reactant complex of the gas-phase ligand exchange AlH(C2H5)2 + AlH3 → AlH2(C2H5) + AlH2(C2H5), multiplicity = 1; PW6B95-D3(BJ)//ωB97X-D3(BJ) (remark: not checked against measurements); ΔH(298 K) relative to separated reactants: -155.2 kJ/mol
dissociation of adsorbed CHNH into adsorbed CH and NH on the Al-terminated Ni2Al3(10-11) surface; harmonic transition-state theory on RPBE//rev-vdW-DF2; log10 of the forward rate constant in s⁻¹ at 200 °C: -0.6; log10 of the forward rate constant in s⁻¹ at 300 °C: 1.9; log10 of the forward rate constant in s⁻¹ at 400 °C: 3.7; 300 °C reverse rate constant per site at unit coverages, log10(k/s⁻¹): -10.4
Si2H6* dissociation into SiH3SiH2* and H* on the Si-terminated (112) surface of tetragonal MoSi2 with 8.1 preadsorbed Cl atoms per nm², slab cell with a surface area of 1.24 nm²; harmonic transition-state theory on rev-vdW-DF2 (remark: this method missed its lab check on clean surfaces' barriers; the layer has a lower arrangement that the search missed; the saddle has no imaginary mode on a rigid slab; the surface itself rearranges; the layer rearranges into a higher form than its reference, and a lower one may exist; may include a further rebuilding of the surface); log10 of the reactive uptake coefficient at 300 °C, excluding site blocking by the layer: -8.1
an extra Sc atom in amorphous sp²-bonded BN, charge +2, Fermi level at mid-gap, mean over cells' lowest sites; r2SCAN+rVV10 on r2SCAN geometries (remark: not checked against measurements; the glass is a bond-switching model; charge or spin leaves the guest in some cells; the guest binds to a flaw of the glass in some cells; the glass settled further in some cells); incorporation energy with respect to bulk Sc: -2.07 eV; formation energy with μ_Sc set to the energy of an isolated Sc atom: -6.27 eV